First-principles data

crystal & case & theory & remark & result \\
\hline
Si(100)-(2×1), with one Br on each dimer atom & one impact of a neutral 25 eV Ne atom, incident along the normal, aimed at a point 0.1 Å from the highest Si atom, on a line that passes 0.77 Å from Br 2.1 Å above the top and 0.10 Å from Si at the top, slab at 0 K & r²SCAN molecular dynamics & one trajectory, not a mean & kinetic energy of the atoms that stay (at the run's end, after 499 fs) 3.75 eV; gain in potential energy (at the run's end, after 499 fs) 8.15 eV; energy carried off by the damping that stands for the surrounding solid (at the run's end, after 499 fs) 3.59 eV \\
monoclinic zirconium dioxide & Sc$_\text{Zr}$-Ta$_\text{Zr}$, most stable configuration of each charge state & HSEsol & the supercell may bias an open shell's anisotropy; not checked against measurements & lowest principal value of the elastic dipole (positive if it expands the crystal) (charge -1, Fermi level at the valence band top) -7.0 eV; middle principal value of the elastic dipole (positive if it expands the crystal) (charge -1, Fermi level at the valence band top) -4.0 eV; highest principal value of the elastic dipole (positive if it expands the crystal) (charge -1, Fermi level at the valence band top) 1.4 eV \\